{"formula": "reaction RuO(dmpd)* → Ru(dmpd)* + O* on Ru(10-15)", "case": "dmpd: 2,4-dimethylpentadienyl", "xc": "r²SCAN+rVV10//rev-vdW-DF2", "remark": "this method puts whole depositions too far uphill", "ΔEr (each adsorbed species calculated separately) [eV]": -0.64}